crystal & space group & theory & volume [Å³/atom] \\
\hline
GaAl2P2As & P3m1 & PET-OMAD-S (machine-learned potential) & 21.2 \\
rhombohedral ordered Ge$_{0.4}$Sn$_{0.6}$ & #160 & r²SCAN & 30.1 \\
tetragonal Ca$_{8}$AgAu$_{3}$ & #89 & AM05 & 29.0 \\
rhombohedral ZnHfN$_{2}$ & #166 & PET-MAD-S 1.6 (machine-learned potential) & 11.0 \\